Calculated properties

Na₄Zn₂SnGeO₈ (space group P1̄)
functional: LDA
formation energy referenced to the C2/m phases of Na₂ZnGeO₄ and Na₂ZnSnO₄: 6.152 meV per atom